Simulation summary

compound  space group  case  method  remark  result
monoclinic zirconia  P21/c  complex of substitutional Al on the Zr site and substitutional Sc on the Zr site, charge -1, spin 1/2, about C1 symmetry, nucleus: Zr with 7 O at 2.05 to 2.30 Å, 4.76 Å from the atom with the most spin  r²SCAN on HSE06 geometries  this charge is never the stable one  quadrupole coupling eQVzz/h of ⁹¹Zr -27.9 MHz; net spin on the atom (in its Voronoi cell) 0.001 electrons
HZO (HfZrO4)  Pc  complex of substitutional Ga on the Hf site and substitutional W on the Hf site, polar orthorhombic phase, Hf and Zr in alternate (001) planes, charge -1, spin 1, about C1 symmetry, nucleus: Zr with 7 O at 2.02 to 2.31 Å, 3.41 Å from the atom with the most spin  PBEsol on HSE06 geometries  not checked against measurements  quadrupole coupling eQVzz/h of ⁹¹Zr -25.9 MHz